Simulation summary

* bare Si(100), with buckled dimers (p(2×2)), N atom (bonded to 2 C and Sn; N-C 1.44 to 1.46 Å, N-Sn 2.06 Å; one of 2 alike) of intact adsorbed Sn(NMe2)4, coverage 0.85 per nm²: r2SCAN ΔSCF on r2SCAN+rVV10 geometries (remark: its lab check passed, but had no case like this; at best metastable, as a reacted form is lower) N 1s core-level binding energy (CLBE, from the surface's pre-adsorption vacuum level, aligned to one measured peak) 403.06 eV
* surface reaction CH<sub>3</sub>C_ads → CH<sub>2</sub>C_ads + H_ads on CoSi(100), Co/Si termination: rev-vdW-DF2 C-H bond length in the transition state (breaking bond) 1.68 Å, absolute value of the transition-state imaginary frequency, frozen slab 660 cm^-1, net QTAIM charge on the adsorbate in the transition state -1.54 e, change in forward activation energy on including zero-point energy -0.11 eV
* α-Ga<sub>2</sub>O<sub>3</sub>, substitutional Ti on the Ga site, q = +1, w/o free-carrier scattering, directional avg.: PBEsol (partly with r2SCAN force constants) + T-matrix and Boltzmann transport (remark: the same calculation in r2SCAN missed its lab check on dopants that give free carriers; the defect's scattering is probably a little low) lattice contribution to the thermal conductivity at 300 K with 1 × 10¹⁷ defects per cm³ 15.3 W m-1 K-1, phonon heat conductivity for 1 × 10¹⁸ defects per cubic centimetre at 300 K 15.2 W m-1 K-1, κ<sub>lat</sub>(300 K) at a defect concentration of 1×10¹⁹ cm⁻³ 15.2 W m-1 K-1, κ<sub>ph</sub> (T = 300 K, N<sub>def</sub> = 1 × 10²⁰ cm⁻³) 14.7 W m-1 K-1, lattice part of the thermal conductivity at 300 K with 1 × 10²¹ defects per cm³ 11.9 W m-1 K-1
* bare monoclinic HfO2(-111), etch step *HfBr + HBr(g) → *HfBr-Br + H (on 1 O) (HBr splitting its H-Br bond; once the site has reacted with 1 HBr), 1.31 nm² cell: ωB97M-V//r2SCAN+rVV10 (remark: not checked against measurements; the product isn't quite the equation's; the saddle may be that of another motion) reverse reaction barrier with an intermediate as the initial state 0.68 eV
* Hf(OMe)4 adsorbed on bare α-MoO3(010), molecularly adsorbed at 0.77 per nm²: r2SCAN+rVV10 shortest bond from adsorbate Hf to surface O 2.42 Å, largest change in Hf–O bond distance upon adsorption 0.072 Å, largest change in C–O bond distance upon adsorption 0.027 Å
* cubic AlP, C interstitial: r2SCAN meta-GGA nearest-neighbour C–P distance, charge state +2 1.63 Å, nearest-neighbour C–P distance, charge state +1 1.66 Å, nearest-neighbour C–P distance, charge state 0 1.71 Å, nearest-neighbour C–P distance, charge state -1 1.77 Å, nearest-neighbour C–P distance, charge state -2 1.86 Å
* C2 on tetragonal WSi<sub>2</sub>(112) with Si termination: rev-vdW-DF2 q<sub>ads</sub> (Bader) -2.41 e, ΔWF on adsorption, 1.24 nm² per adsorbate 0.00 eV, highest harmonic vibrational frequency of the adsorbate 1248 cm^-1
* Ge<sub>5</sub>Ti<sub>6</sub> (space group Ibam), structure optimized with r2SCAN, axes chosen so that b > a > c: LAK resistivity–mean free path product for transport along a, constant-λ approximation 24.3 ×10⁻¹⁶ Ω m², product of bulk resistivity and electron mean free path for current along b, with constant mean free path 42.0 ×10⁻¹⁶ Ω m², ρ₀λ product along c (constant mean free path approximation) 14.0 ×10⁻¹⁶ Ω m², resistivity × mean free path (constant MFP, based on direction-averaged conductivity) 22.0 ×10⁻¹⁶ Ω m²
* gas-phase dissociative electron attachment e⁻ + BH2(SMe) → BH(SMe)⁻ + H: PBE0-D3(BJ)//ωB97X-D3(BJ) (remark: not checked against measurements) thermodynamic threshold energy at 0 K 3.68 eV
* Al(N(CH3)2)Cp adsorbed on Al-terminated θ-CuAl2(001): optB88-vdW//rev-vdW-DF2 (remark: the same calculation in rev-vdW-DF2 missed its lab check) formation energy relative to Al(s), CH<sub>4</sub>(g), NH<sub>3</sub>(g) and H<sub>2</sub>(g) 5.41 eV
* amorphous In-Ga-Zn-O (In:Ga:Zn = 2:1:2), Zn atom (neighbours O at 1.88, 1.93 and 1.94 Å; nearest metal In at 3.00 Å; 2.14 Å from the defect) at an O vacancy (charge +1; the missing O was bonded to 3 In and 1 Zn; nearest metals In at 2.0 Å, Zn at 2.1 Å, In at 2.2 Å, In at 2.6 Å and Zn at 3.6 Å): LAK on r2SCAN geometries (remark: a learned potential made the glass; this form is never the stable one in HSE06) s-projected atomic spin population (PAW sphere) 0.002 electrons, atomic p spin population (PAW sphere) 0.008 electrons, d contribution to the atomic spin moment inside the PAW sphere 0.010 electrons
* the gas-phase dissociative electron attachment e⁻ + C2H3 → C2H2 + H⁻, parent molecule: vinyl radical: B2GP-PLYP-D3(BJ)//ωB97X-D3(BJ) (remark: not checked against measurements) thermodynamic threshold energy at 0 K 0.94 eV
* wurtzite GaN with Zn on 16.7% of the cation sites and Zr on 16.7% of the cation sites, stress-free, one quasi-random Ga32Zn8Zr8N48 cell, lowest unconstrained path found for polarization reversal in 48 formula units: DFT-LDA (remark: not checked against measurements) ferroelectric switching barrier 87.3 meV per formula unit
* Σ9 (111)/(-1-15)[1-10] asymmetric tilt grain boundary in diamond-cubic C: r2SCAN meta-GGA (remark: from thin grains and few k-points, so it can be tenths of an eV off; the two grains' band edges are offset, which narrows the gap; the boundary was relaxed in a higher electronic state) calculated band gap E<sub>g</sub> 1.81 eV
* gas-phase DEA reaction e⁻ + PN → P⁻ + N, parent molecule: phosphorus mononitride: CCSD(T)//ωB97X-D3(BJ) (remark: not checked against measurements) thermodynamic threshold energy at 0 K 5.39 eV
* neutral Al atom interacting with a neutral Ti atom in vacuum, lowest state found, referenced to the free atoms: scalar-relativistic r2SCAN (remark: not checked against measurements; r2SCAN's free Ti atom has a configuration that isn't the lowest in CCSD(T)) E<sub>int</sub> at R = 0.8 Å 164.7 eV, E<sub>int</sub> at R = 0.9 Å 108.7 eV, E<sub>int</sub> at R = 1 Å 70.42 eV, E<sub>int</sub> at R = 1.1 Å 45.30 eV, E<sub>int</sub> at R = 1.2 Å 28.95 eV, E<sub>int</sub> at R = 1.3 Å 18.81 eV
* gas-phase reaction Rh(hfac)(chd) + NH3 → Rh(NH2)(chd) + Hhfac, chd: 1,3-cyclohexadiene, hfac: hexafluoroacetylacetonato: r2SCAN-D4//PBE0-D3(BJ) (remark: not checked against measurements) ΔH<sub>rxn</sub> at 298 K 162.3 kJ/mol
* gas-phase reaction Fe(CO)4(PF3) → Fe(CO)3(PF3) + CO: r2SCAN-D4//PBE0-D3(BJ) (remark: this method missed its lab check) BDE_298 185.9 kJ/mol
* B-Ta2O5 (space group C2/c), F on O's site, on the 8f site with 2 Ta neighbours at a mean 1.92 Å: r2SCAN with HSE06 band edges + a polaron self-interaction correction (remark: this method missed its lab check on levels) ZPL (h⁺ capture at q = 0) 4.27 eV, relaxation energy E<sub>rel</sub> (hole capture, initial charge 0) 0.61 eV, mean phonon energy of the q → q + 1 hole-capture transition with q = 0 85 meV, lower bound to the Huang-Rhys S factor for hole capture at a centre in charge state 0 7.1, classical barrier height E<sub>b</sub> for nonradiative h⁺ capture at q = 0 5.50 eV, FWHM at 300 K of the luminescence from hole capture by a centre of charge 0 0.56 eV
* polar orthorhombic (Pca21) HfO<sub>2</sub> with Ti on 6.25% of the cation sites, (001) film, equibiaxial strain -3%, one SQS realization, cell contents Hf<sub>30</sub>Ti<sub>2</sub>O<sub>64</sub>: r2SCAN+rVV10 (remark: not checked against measurements) lattice constant a 5.065 Å, lattice constant b 4.849 Å, lattice constant c 5.131 Å
* gaseous Al(CH3CH(CH3)O)I2, 10 Pa in N<sub>2</sub> diluent (100 Pa): unimolecular rate theory on ωB97M(2)//PBE0-D3(BJ) (remark: the same calculation in ωB97M-V missed its lab check on main-group rates) base-10 logarithm of the total one-step unimolecular dissociation rate in s⁻¹ at 100 °C -6.3, base-10 logarithm of the total one-step unimolecular dissociation rate in s⁻¹ at 200 °C -1.2, base-10 logarithm of the total one-step unimolecular dissociation rate in s⁻¹ at 300 °C 1.4, base-10 logarithm of the total one-step unimolecular dissociation rate in s⁻¹ at 400 °C 3.1, temperature where the summed rate of all one-step unimolecular decomposition channels equals 0.01 s⁻¹ 180 °C
* O-covered Mo(110) (0.50 ML, threefold sites, 2×1), Mo atom (bonded to 5 Cl) of intact adsorbed MoCl5, surface coverage 0.89 nm⁻²: r2SCAN ΔSCF on r2SCAN+rVV10 geometries (remark: not checked against measurements; partly dissociated, with a bond stretched by over 18%; at best metastable, as a reacted form is lower; about the mean of a spin-split line; less sure for a transition metal in a compound) Mo 3d5/2 core-level shift vs. Mo bonded to 6 C in gaseous molybdenum hexacarbonyl (adsorbate-free surface work function added) -0.77 eV, initial-state part of the Mo 3d5/2 shift (relative to Mo bonded to 6 C in gaseous hexacarbonylmolybdenum, after adding the adsorbate-free surface's work function) 2.50 eV, final-state (screening) part of the Mo 3d5/2 shift (relative to Mo bonded to 6 C in gaseous hexacarbonylmolybdenum, after adding the adsorbate-free surface's work function) -3.27 eV
* zinc blende GeSi (space group F-43m), substitutional Fe on the Ge site, relaxation time approximation at 300 K, ordered configuration, -1 charge state, spin moment 1 μ<sub>B</sub>, defect density 1e20 cm⁻³, carrier scattering excluded: PBEsol (partly with r2SCAN force constants) + T-matrix and Boltzmann transport (remark: the same calculation in r2SCAN missed its lab check on dopants that give free carriers; leaves out scattering by the defect's spin or reorientation; rough, as its electronic state depends on the k-points; the real, disordered material conducts heat much less well) phonon frequency at 50% cumulative lattice thermal conductivity 2.5 THz, phonon MFP at 50% thermal conductivity accumulation 93 nm
* amorphous Si3N4 with 4.3 NH2 and 4.3 NH per nm², reaction N-H* + SiMe3(NMe2) → N-SiMe3* + HNMe2 (SiMe3(NMe2) = (dimethylamino)trimethylsilane), 1.16 nm² cell, gas at 10 Pa: transition-state theory on rev-vdW-DF2//r2SCAN+rVV10 (remark: this method missed its lab check on sticking probabilities; its edge-sharing tetrahedra may be unusually reactive; one patch of a glass that a learned potential made; the slab has a lower form) log10 of the net rate per site in s⁻¹ at 150 °C, for this reaction in the absence of competing ones -11.1, log10 of the net rate per site in s⁻¹ at 250 °C, for this reaction in the absence of competing ones -9.4, log10 of the net rate per site in s⁻¹ at 350 °C, for this reaction in the absence of competing ones -8.2, log10 of the net rate per site in s⁻¹ at 450 °C, for this reaction in the absence of competing ones -7.4